| crystal | space group | case | functional | remark | result |
|---|---|---|---|---|---|
| Ti10OsSb5 | I422 | - | PBEsol+DMFT at 600 K with a fixed double counting, paramagnetic | - | paramagnetic DMFT band gap 0.0 eV; mass renormalisation factor within DMFT 1.20; γ_DMFT per f.u. 31.3 mJ/(mol K²); maximum root-mean-square z component of the instantaneous local moment in DMFT 1.69 μ_B; max. long-lived local moment m_z (DMFT, PM phase) 0.20 μ_B |
| trigonal BaGdZn2Ge2 | P-3m1 | - | DFT (r2SCAN) | - | heat of formation -0.65 eV per atom |
| stibnite Sb2S3 (201) surface | Pnma | - | r2SCAN+rVV10 | - | γ_surf 0.30 J m⁻² |
| rhombohedral Mg8Mn3O11 | R-3m | - | derived from the RPA on the spins' coupling (on r2SCAN+U's orbitals) | - | ΔE_RPA = E(FM) − E(lowest antiparallel order) 45 meV per magnetic atom |
| Ruddlesden–Popper Sr3V2O7 | - | double counting: following, kelvin: 600 | r2SCAN+DMFT at 600 K | - | DMFT magnetic-ion character of the band-edge states (lesser of the two edge values, 0 if there is no gap or a broad band defines it) 0.00 % |
| tetragonal C4H12NBr | P4/nmm | - | the RPA on formation and cohesion (on r2SCAN's orbitals) | - | cohesive energy E_coh from ACFDT-RPA 3.67 eV per atom; RPA-calculated E_form -0.21 eV per atom |
| B2 RhAl | Pm-3m | - | PBEsol+DMFT at 600 K with a fixed double counting, paramagnetic | - | paramagnetic DMFT band gap 0.0 eV; mass renormalisation factor within DMFT 1.10; γ_DMFT per f.u. 1.2 mJ/(mol K²); maximum root-mean-square z component of the instantaneous local moment in DMFT 1.12 μ_B; max. long-lived local moment m_z (DMFT, PM phase) 0.00 μ_B |
| Sc3Co2Ge3 | Cmcm | - | DFT (r2SCAN) | - | calculated VBM–CBM gap 0.00 eV |
| 6H-SrMnO3 | - | - | DFT (r2SCAN) | - | magnetic moment per atom 0.00 μ_B/atom |
| trigonal Mg3Se2S (01-12) surface | P-3m1 | - | DFT (r2SCAN) | - | γ_surf 0.41 J m⁻² |
| Na3LiS4 | P-6m2 | (0001) surface | r2SCAN+rVV10 | - | γ_surf 0.47 J m⁻² |
| monoclinic MgZn2Te3 | Cc | - | derived from the RPA on the volume (on r2SCAN's orbitals) | - | density (RPA) 4.94 g/cc |
| trigonal FeCo4Ni4 | P-3m1 | - | DFT (r2SCAN) | - | average volume per atom 10.8 Å³/atom |
| orthorhombic Al4CO4 | Cmc21 | - | G0W0 with the Bethe-Salpeter equation (from r2SCAN) | estimated for the indirect exciton, with the direct one at 5.82 eV | calculated G0W0+BSE optical gap 5.68 eV |
| ZnGa3Sb4 | I-42m | - | DFT (r2SCAN) | - | G 22 GPa; modulus of elasticity in tension 57 GPa |
| triclinic Fe11Ga13O32 | P-1 | - | r2SCAN+U | - | heat of formation -1.91 eV per atom |
| trigonal ZnMnS2 | P3m1 | - | DFT (r2SCAN) | - | largest site-resolved magnetic moment 4.12 μ_B; volume magnetization μ_0M 0.00 T; ferromagnetic stabilization energy relative to the lowest competing magnetic order -129 meV per magnetic atom |
| monoclinic Pr2C2Te | C2/c | - | DFT (r2SCAN) | - | theoretical density 6.22 g/cc; decomposition energy ΔE_d (compound minus competing phases) -63 meV per atom; density of states at the Fermi level 0.24 per eV per atom |
| monoclinic Sr3GeBr2 | C2/m | - | DFT (r2SCAN) | - | G 15 GPa; modulus of elasticity in tension 36 GPa |
| tetragonal FeGaAl | P4/nmm | - | DFT (r2SCAN) | - | theoretical density 6.48 g/cc; decomposition energy ΔE_d (compound minus competing phases) 86 meV per atom; cohesive energy per atom 3.80 eV per atom; density of states at the Fermi level 0.03 per eV per atom |
| Mn2Fe5Al | P4/mmm | double counting: fixed, bands: pbesol, kelvin: 600 | PBEsol+DMFT at 600 K with a fixed double counting | - | DMFT magnetic-ion character of the band-edge states (lesser of the two edge values, 0 if there is no gap or a broad band defines it) 0.00 % |
| triclinic V2Si2O7 | P-1 | - | DFT (r2SCAN) | - | calculated VBM–CBM gap 1.01 eV |
| monoclinic Ta2BeSi (100) surface | P21/m | - | DFT (r2SCAN) | - | work function 4.77 eV |
| monoclinic Fe3Ir8 | C2/m | - | DFT (r2SCAN) | - | magnetic moment per atom 0.29 μ_B/atom |